First-principles data

r2SCAN+rVV10 run on Pbcn FeAl3Si2(001) on F-43m ZnTe(100) (remark: this method failed a lab check: work of separation) finished: work of separation = 1.50 J/m²
r2SCAN+rVV10 run on orthorhombic Ca2SnO4(010) grown on cubic CeO2(111) finished: work of separation = 1.52 J/m², shortest distance across = 2.07 Å, interface dipole = 0.853 eV
DFT (r2SCAN) run on Al2VO4 (P4122) finished: largest atomic moment = 2.04 μB, magnetisation = 0.00 T, lead of parallel spins over the best other order = -313 meV per magnetic atom
r2SCAN+rVV10 run on tetragonal WO3(001) grown on M'-GdTaO4(001) finished: work of separation = 1.15 J/m², shortest distance across = 1.94 Å, interface dipole = -0.424 eV